SevenNet-l3i5 (machine-learned potential) run on Yb3SnO [Pm-3m] finished: Voigt–Reuss–Hill shear modulus = 38.27 GPa, E_Hill = 96.36 GPa, single-crystal elastic constant C11 = 117.6 GPa, single-crystal elastic constant C12 = 41.08 GPa, single-crystal elastic constant C44 = 38.30 GPa
PBE run on HfNiPZr [Pm] finished: V/N = 16.5 Å³ per atom